formula & space group & system & method & result & measured \\
\hline
Cu$_3$WO$_6$ & Pa$\bar{3}$ & - & HSE06 & computed least direct gap 3.42 eV; density 6.60 g/cm³; energy above competing phases 3 meV/atom & density = 6620 kg/m³ \\
strontium gallate(110) slab & P2$_1$ & - & r²SCAN & surface energy 1.13 J/m² & - \\
dimorphite (As4S3) & Pnma & temperature: 600, bands: hse06, doping: 21 & Boltzmann transport at a constant relaxation time (r²SCAN's bands fitted to HSE06's, with spin-orbit coupling) & Seebeck coefficient with 10²¹ electrons per cm³ at 600 K from the bands alone -88 μV/K; conductivity mass with 10²¹ electrons per cm³ at 600 K 2.85 mₑ; complexity factor with 10²¹ electrons per cm³ at 600 K 0.4; peak power factor with electrons at 600 K for 10 fs 10.6 μW/(cm K²); peak power factor with electrons at 600 K for 10 fs along the best axis 13.0 μW/(cm K²); ratio of the best axis's peak power factor with electrons at 600 K to the worst axis's at that doping 1.9 & - \\
ZnBe2S3 & I-4m2 & temperature: 300 & Boltzmann equation in PET-MAD, on a structure that the potential relaxed and DFT didn't & share of the lattice thermal conductivity that is tunnelling between modes at 300 K by the Boltzmann equation in a learned potential 0.36 %; share of the heat-carrying phonons' scattering that is by four-phonon collisions at 300 K by the Boltzmann equation in a learned potential 5.5 %; free path beyond which half of the heat is carried at 300 K by the Boltzmann equation in a learned potential 234.9 nm; lattice thermal conductivity along a at 300 K by the Boltzmann equation in a learned potential 38.64 W/(m K); lattice thermal conductivity along b at 300 K by the Boltzmann equation in a learned potential 38.64 W/(m K); lattice thermal conductivity along c at 300 K by the Boltzmann equation in a learned potential 20.48 W/(m K) & - \\
HfGeBr3Cl3 & R3 & (10-14) surface & r²SCAN & surface energy 0.10 J/m² & - \\
BiIr2Te3 & P-3m1 & - & r²SCAN, intrinsic part, bands filled at 300 K & spin Hall conductivity in r2SCAN 448 ħ/e S/cm; spin Hall conductivity in r2SCAN with the spin along its own flow 85 ħ/e S/cm & - \\
Tl$_2$AgBrCl$_2$ & Pnma & - & r²SCAN with the gap of HSE06, with independent particles & film's extinction coefficient k at 193 nm 1.39; film's refractive index n at 193 nm 2.45 & - \\
Y4Mg3In14Sn3N24 & P3 & - & r²SCAN & free path beyond which half of the heat is carried at 300 K by the Boltzmann equation in r2SCAN 79.5 nm; share of the heat-carrying phonons' scattering that is by four-phonon collisions at 300 K by the Boltzmann equation in r2SCAN 5.0 % & - \\
BiO2F & P4/mmm & - & r²SCAN, from the Fermi surface & mean plasma frequency 3.27 eV & - \\
Sc$_2$In$_2$Te$_3$Se & R$\bar{3}$m & - & r²SCAN & shear modulus 23 GPa; Young's modulus 57 GPa & - \\
Ga4SnO8 & C2/m & - & HSE06 & computed least direct gap 4.08 eV & - \\
CdGe$_6$Te$_7$ & R3 & temperature: 600, carriers: holes, doping: 19 & strained cells' stresses (r²SCAN+rVV10) & longitudinal modulus, as AMSET was given it 60 GPa & - \\
Ti$_2$W$_3$Mo$_5$Re$_4$(107) slab & P4/mmm & - & PBEsol & surface energy 3.31 J/m² & - \\
Ca$_4$RuSi & P4/nmm & wavelength: 633, thickness: 10 & PBEsol & least plasma energy over polarisations 2.11 eV; ratio of the second-greatest to the greatest of the three principal plasma energies 1; reflectance at 633 nm 51 %; plasmonic quality −ε1/ε2 at 633 nm 0.53; lightness L* 75; redness a* -1 & - \\
K$_2$MgBr$_4$ & Fd$\bar{3}$m & temperature: 300 & Boltzmann equation in PET-MAD, on a structure that the potential relaxed and DFT didn't & mean width of the phonons, as a share of their frequency, at 300 K by the Boltzmann equation in a learned potential 4.64 % & - \\
Li$_7$Cu$_3$AlGe$_4$ & P$\bar{4}$3m & - & r²SCAN+rVV10 & density 4.46 g/cm³; energy above competing phases 8 meV/atom; cohesive energy 3.24 eV/atom; states at Fermi level 0.25 per eV per atom & - \\